According to DFT (r2SCAN), Si(100) covered by TaSi2, with segregated Sr has an interface energy of 1.41 J/m².